DFT results

formula & case & functional & remark & quadrupole coupling C_Q of ¹⁷O [MHz] \\
\hline
InGaZnO$_4$ quenched into the amorphous state at 270 K ps⁻¹ & O atom (bonded to 1 In and 2 Ga; 3.47 Å from the defect) at interstitial H (charge -1; as H on metal; nearest metals In at 1.8 Å, Zn at 2.0 Å, Zn at 2.5 Å, Ga at 3.2 Å and Zn at 3.2 Å) & HSE06 on r2SCAN geometries & such values missed their lab check; a learned potential made the glass; usually not the lowest form at this charge; includes a lasting rearrangement of the glass; the sign means little, as η is near 1 & -4.53 \\